{"compound": "B1 Rb1 S4 Th1", "space_group": "P2₁/m, no. 11", "method": "DFT (r2SCAN)", "mean electron mass [electron masses]": 2.80}
{"compound": "Au4 Ge4 Sr3", "space_group": "Immm, no. 71", "method": "DFT (r2SCAN)", "unscreened plasma energy of free electrons [eV]": 3.95, "least unscreened plasma energy over polarisations [eV]": 3.37, "lowest plasmon [eV]": 12.43, "sunlight absorbed by an opaque piece [%]": 46, "daylight through a 10 nm film [%]": 37, "width of hyperbolic range [eV]": 0.22}
{"compound": "C2 Cr1 Y1", "space_group": "P6₃/mmc, no. 194", "method": "DFT (r2SCAN)", "Curie Weiss temperature [K]": -385}
{"compound": "As2 Ca1 Mn1 Rh1", "space_group": "I4̄m2, no. 119", "method": "r2SCAN + spin-orbit coupling", "magnetic anisotropy constant [MJ/m³]": 0.44, "magnetic anisotropy energy [meV per magnetic atom]": 0.26}
{"compound": "Fe1 Sb3 Sm1", "space_group": "Pbcm, no. 57", "method": "DFT (r2SCAN)", "electrons per atom (filled shells, Sb 5p)": 3.5, "band centre from the Fermi level (filled shells, Sb 5p) [eV]": -3.07}
{"compound": "Cr1 O6 Pd1 Ti1", "space_group": "P4₂nm, no. 102", "method": "DFT (r2SCAN)", "nearest neighbours (Cr–O) [Å]": 1.89, "nearest neighbours (Ti–O) [Å]": 1.92, "nearest neighbours (Pd–O) [Å]": 1.98}
{"compound": "Br6 Rb1 Y1 Zn1", "space_group": "P312, no. 149", "method": "DFT (r2SCAN)", "r2SCAN gap without the coupling [eV]": 3.91}
{"compound": "Am3 Na5 O8", "space_group": "R3̄m, no. 166", "method": "DFT (r2SCAN)", "sizes of spin moments (with spin-orbit coupling, Am) [μB]": 4.72, "net spin moment (with spin-orbit coupling) [μB per formula unit]": 15.50}
{"compound": "Mn1 O4 Ta1", "space_group": "P1̄, no. 2", "method": "GW (G₀W₀@r2SCAN)", "theoretical least direct gap [eV]": 2.35, "theoretical band gap with spin-orbit coupling [eV]": 2.32, "quasiparticle weight at valence top": 0.71, "quasiparticle weight at conduction bottom": 0.71}
{"compound": "Fe5 Ge1", "space_group": "P3̄m1, no. 164", "method": "DFT (r2SCAN)", "energy of formation [eV per atom]": -0.1}
{"compound": "Ca2 Cu4 Ga1 Zn3", "space_group": "P4̄m2, no. 115", "method": "DFT (r2SCAN)", "resistivity times mean free path along worst axis [×10⁻¹⁶ Ω m²]": 18.9}
{"compound": "In6 Mo1 O12", "space_group": "R3̄, no. 148", "method": "DFT (r2SCAN)", "shear modulus [GPa]": 67.6, "Young's modulus [GPa]": 179, "Poisson ratio": 0.33, "density [g/cm³]": 6.94, "hydrostatic bulk modulus [GPa]": 172, "universal anisotropy index": 0.39}
{"compound": "Bi1 O6 Sb1 Sr2", "space_group": "Pn3̄, no. 201", "method": "DFT (r2SCAN)", "quadrupole coupling size (Sb) [MHz]": 1.82, "highest NQR line (Sb) [MHz]": 0.547, "field gradient Vzz (O) [×10²¹ V/m²]": 8.71, "field gradient's asymmetry (O)": 0.16, "quadrupole coupling size (O) [MHz]": 5.39, "highest NQR line (O) [MHz]": 1.61}
{"compound": "Ga1 La2 Rh1", "space_group": "P2₁/m, no. 11", "method": "DFT (r2SCAN)", "remark": "metallic, and in good metals electrons carry most of the heat", "bulk over shear modulus": 4.01, "longitudinal sound speed [km/s]": 3.20, "transverse sound speed [km/s]": 1.39, "mean sound speed [km/s]": 1.57, "Debye temperature [K]": 157, "minimum lattice thermal conductivity [W/(m K)]": 0.38}
{"compound": "VMo2Rh9", "space_group": "P4/mmm", "method": "DFT (r2SCAN)", "states at the Fermi level per eV per atom of its element (V 3d)": 0.86, "states at the Fermi level per eV per atom of its element (Mo 4d)": 0.87, "states at the Fermi level per eV per atom of its element (Rh 4d)": 0.58}
{"compound": "Ge1 Mg5 Ni6", "space_group": "Immm, no. 71", "method": "DFT (r2SCAN)", "volume [Å³ per atom]": 13}
{"compound": "Co1 Mn1 Te6", "space_group": "R3̄, no. 148", "method": "DFT (r2SCAN)", "energy of formation [eV per atom]": -0.1}
{"compound": "Ni6 Pt1 Sb1", "space_group": "P6̄m2, no. 187", "method": "DFT (r2SCAN)", "interband ε2 (3 eV)": 11, "interband ε2 (5 eV)": 6.5}
{"compound": "Ca6 N1 P2 S1", "space_group": "P2₁/c, no. 14", "method": "DFT (r2SCAN)", "plasma frequency [eV]": 0.68, "rms Fermi velocity [×10⁵ m/s]": 1.66, "resistivity times mean free path [×10⁻¹⁶ Ω m²]": 188, "lowest plasma frequency [eV]": 0.53, "highest plasma frequency [eV]": 0.86, "resistivity times mean free path along best axis [×10⁻¹⁶ Ω m²]": 118}
{"compound": "C₁₅H₁₁NS", "space_group": "Cmc2₁, no. 36", "method": "r2SCAN+rVV10", "mean electron mass [electron masses]": 2.70}
{"compound": "Be13 Eu1", "space_group": "Fm3̄c, no. 226", "method": "DFT (r2SCAN)", "energy of formation [eV per atom]": -0.1}
{"compound": "Ag3 Ba2 La1 O6", "space_group": "P4/mmm, no. 123", "method": "DFT (r2SCAN)", "interband ε2 (3 eV)": 0.99, "interband ε2 (5 eV)": 2.3}
{"compound": "Na2TiO2S", "space_group": "C2/c", "method": "DFT (r2SCAN)", "field gradient Vzz (Ti) [×10²¹ V/m²]": 6.12, "field gradient's asymmetry (Ti)": 0.29, "quadrupole coupling size (Ti) [MHz]": 36.6, "highest NQR line (Ti) [MHz]": 7.77, "field gradient Vzz (O) [×10²¹ V/m²]": 0.84, "field gradient's asymmetry (O)": 0.88}
{"compound": "Sr2MgAsP", "space_group": "Cmc21", "method": "r2SCAN+rVV10", "elastic constant (C11) [GPa]": 102, "elastic constant (C12) [GPa]": 27.8, "elastic constant (C13) [GPa]": 28.8, "elastic constant (C22) [GPa]": 77.9, "elastic constant (C23) [GPa]": 30.9, "elastic constant (C33) [GPa]": 69.9}